DFT results

Crystal & Symmetry & Case & Functional & Remark & Electron affinity (EA) [eV] & experiment \\
\hline
Ta2O5 (tantalum pentoxide) & Cmmm, #65 & (110) face, 7.4-Å-thick slab & GGA-PBEsol & - & 3.97 & Ta2O5 (phase not stated): electron affinity = 3.3 eV \\
CrBr3 (chromium tribromide) & R-3, #148 & ultrathin sheet, 2 ML & rev-vdW-DF2 & - & 4.91 & - \\
SiO2 (silica) & - & film, in (001) orientation,, approximately 9 Å thick, with S on the outermost O sites & HSE06@PBE & - & 3.67 & - \\
ordered Ga0.5Al0.5N(11-20) surface & R-3m, #166 & 8.8-Å-thick slab & GGA-PBEsol & - & 4.27 & - \\
O4 Pb3 Sn1 & I4mm, #107 & ultrathin sheet, 2 ML & rev-vdW-DF2 & doubtful & 3.43 & - \\
Ba1 I1 O2 Sc1(100) surface & Cmcm, #63 & 6.0-Å-thick slab & r2SCAN+D3(BJ)-ATM & - & 3.53 & - \\
InGaAlAs3 & Imm2 & (010) surface, 8.3 Å film & LDA & - & 4.09 & - \\
CsCaBr3 & P63/mmc & (10-10) surface, 20.0 Å film & PBE0@PBE & - & 0.82 & - \\
Pb6 S5 Se1(10-10) surface & P-3m1, #164 & 11.1-Å-thick slab & GGA-PBEsol & - & 4.12 & - \\
S1 Se1 Sn1 & - & ultrathin sheet & MS2 & doubtful & 5.23 & - \\
S1 Sb2 Se1 Te1 & R3m, #160 & ultrathin sheet, 2 ML & HSE & doubtful & 5.64 & - \\
K1 Na1 Se1(110) surface & F-43m, #216 & 10.3-Å-thick slab & HSE06@PBE & - & 1.75 & - \\
CuPt-ordered Al0.5Ga0.5As(11-20) surface & - & 4.0-Å-thick slab & RPBE+D3 & - & 3.40 & - \\
PbSnSSe & R3m & (11-20) surface, 8.4 Å film & GGA-PBE & - & 3.52 & - \\
Cd2 Hg1 S2 Se1(11-20) surface & P3m1, #156 & 8.6-Å-thick slab & HSE06@PBE & - & 4.42 & - \\
Ga1 In1 Se1 Te1 & - & ultrathin sheet & GGA-PBE & doubtful & 3.89 & - \\